DFT results

Ni3Au2CuSn6 (P-3m1), neutral Ni vacancy (next to 2 Au and 6 Sn), 36-atom cell, from the pure elements by PET-OMat-S (machine-learned potential) → defect formation energy 0.6 eV
monoclinic La2Zn2Al3 (No. 11), V_La[0] center (12-fold site), 28-atom cell, from the pure elements by PBEsol → defect formation energy 3.9 eV
K2Y4Cu4Se9 (C2/m), neutral Cu interstitial, 38-atom cell, from the pure elements by SG4 (remark: doubtful: it includes the strain energy of another functional's geometry) → defect formation energy 1.1 eV
tetragonal TaRuRh2 (No. 123), H_i[0] center, 32-atom cell, from the pure elements by r2SCAN+SOC (remark: doubtful: it includes the strain energy of another functional's geometry) → defect formation energy -0.2 eV